{"formula": "amorphous InGaZnO4 of low density (5.24 g/cm³)", "case": "Ga atom (bonded to 4 O; 2.42 Å from the defect) at interstitial H (charge +1; as a hydroxyl; nearest metals Ga at 2.4 Å, Ga at 2.5 Å, Zn at 2.9 Å, Zn at 3.1 Å and Ga at 3.2 Å)", "xc": "r2SCAN meta-GGA", "remark": "not checked against measurements; a learned potential made the glass; without the cell's charged background, about 0.2 eV higher per unit of positive charge; with the core hole its sign may differ", "initial-state contribution to the Ga 1s binding energy shift from the average over Ga atoms in the defect-free film [eV]": 0.09, "Ga 1s binding energy shift in the initial-state approximation, relative to the same atom without the defect [eV]": 0.24}